Formula  Symmetry  System  observed  Method  Remark  Result
spinel nickel germanate  -  -  -  r2SCAN+U  -  degree of flatness of the equilibrium particle shape 1; elongation of the equilibrium crystal shape 1
GeTeO4  P21/m  -  -  HSE06 hybrid DFT  -  magnetic moment 0.00 μB per atom
CdBeTe2  P-4m2  -  -  r2SCAN meta-GGA  -  computed smallest direct band-gap energy Eg,dir 1.89 eV; bandgap calculated with spin–orbit coupling (SOC) 1.65 eV
Mo4P5  I41md  -  -  r2SCAN meta-GGA  -  density 6.74 g/cm³; energy above the lowest-energy combination of other phases 158 meV atom⁻¹; cohesive energy 4.88 eV atom⁻¹; total DOS at the Fermi energy 0.41 per eV per atom
HfTa2Co2CuInSn2  No. 156  -  -  r2SCAN meta-GGA  -  mean atomic volume 17.9 Å³ per atom
WTeO6  R-3  (02-21) surface  -  band alignment in G0W0 (on r2SCAN's bands)  about 1.3 eV less on a face of like energy  G0W0 ionization potential 9.41 eV; EA (G0W0) 5.76 eV
Mg4Zn7O11 (010)  No. 9  -  -  r2SCAN meta-GGA  -  valence band maximum below the vacuum level 5.72 eV
BiAlTeO6 (0001)  No. 149  -  -  r2SCAN meta-GGA  -  surface energy per unit area 0.83 J/m²
Mg8Hg6AlRuTe16  No. 8  -  -  r2SCAN+rVV10  -  maximum on-site magnetic moment 1.87 μB; μ_0M_s 0.00 T; energetic preference for ferromagnetism over the lowest-lying alternative ordering -21 meV per magnetic atom
Y5RhSn4  Cmcm  -  -  r2SCAN meta-GGA  -  E_f -0.83 eV atom⁻¹
Cs2ZnTe2  Ibam  -  -  r2SCAN meta-GGA  -  magnetic moment 0.00 μB per atom
LaNi4Rh  No. 65  -  -  r2SCAN meta-GGA  -  density 9.00 g/cm³; energy above the lowest-energy combination of other phases 6 meV atom⁻¹; cohesive energy 4.94 eV atom⁻¹; total DOS at the Fermi energy 0.76 per eV per atom
YFe5As  P4/nmm  -  -  r2SCAN meta-GGA  -  density 7.07 g/cm³; energy above the lowest-energy combination of other phases 193 meV atom⁻¹; cohesive energy 4.66 eV atom⁻¹; total DOS at the Fermi energy 0.72 per eV per atom
Li2Ta7C6N2  No. 164  -  -  r2SCAN meta-GGA  -  E_f -0.78 eV atom⁻¹
LaBe12Si  Fm-3c  -  -  r2SCAN meta-GGA  -  magnetic moment 0.00 μB per atom
LaBi2Cu3O3Se3  No. 59  -  -  r2SCAN meta-GGA  -  E_f -1.23 eV atom⁻¹
Pd16In8Ga8H  No. 38  non-spin-polarized  -  r2SCAN meta-GGA  -  density 9.57 g/cm³; cohesive energy 3.91 eV atom⁻¹; total DOS at the Fermi energy 0.254 per eV per atom
CsNa2Ba2H5I2  No. 139  -  -  HSE06 hybrid DFT  -  computed smallest direct band-gap energy Eg,dir 4.17 eV
2H-WS2  P63/mmc  -  WS2 (P63/mmc): Young's modulus = 302.4 GPa (monolayer)  r2SCAN meta-GGA  -  modulus of rigidity (G) 32 GPa; Young modulus 77 GPa
Y3InSe6  No. 36  -  -  DD-r2SCANH with spin-orbit coupling  -  computed band-gap energy 2.57 eV
LaDyAl2O6  No. 31  -  -  SCAN  -  mean atomic volume 10.5 Å³ per atom
Nb2Re4Ni6P11S2  No. 160  -  -  r2SCAN meta-GGA  -  E_f -0.54 eV atom⁻¹
Mo6NiZn3N2  No. 155  -  -  r2SCAN meta-GGA  -  modulus of rigidity (G) 122 GPa; Young modulus 316 GPa
La15CuO24  No. 5  -  -  HSEsol  -  magnetic moment 0.00 μB per atom
TlCo3O6  No. 63  -  -  r2SCAN meta-GGA  -  density 6.98 g/cm³; cohesive energy 4.51 eV atom⁻¹
Ni3Al2  I4/mmm  (110) surface  -  learned potential, on a structure that it relaxed and DFT didn't  -  machine-learning force field (MLFF) adsorption energy ΔE_ads of H at a geometry relaxed only with the MLFF -0.49 eV; E_ads of OH (MLIP energy and geometry, no DFT relaxation) -0.64 eV; MLIP-predicted ΔE_H* − ΔE_OH* on a structure relaxed with the MLIP only 0.15 eV
Ti4Ir7Ge6  No. 229  -  -  r2SCAN meta-GGA  -  density 12.71 g/cm³; energy above the lowest-energy combination of other phases 30 meV atom⁻¹; cohesive energy 6.05 eV atom⁻¹; total DOS at the Fermi energy 0.27 per eV per atom
Ge2Si  No. 138  -  -  r2SCAN+rVV10  -  magnetic moment 0.00 μB per atom
K5Zr8W44Bi8  No. 123  -  -  r2SCAN+rVV10  the magnetic order is undecided  maximum on-site magnetic moment 0.12 μB; μ_0M_s 0.01 T; magnitude of the spin polarization at the Fermi level 6 %
In30SnMoO32  No. 99  -  -  r2SCAN meta-GGA  -  magnetic moment 0.00 μB per atom
CaPbGeO4  No. 62  -  -  r2SCAN+rVV10  -  mean atomic volume 15.8 Å³ per atom
ScAl2Se4 (0001)  No. 166  -  -  r2SCAN+rVV10  -  surface energy per unit area 0.13 J/m²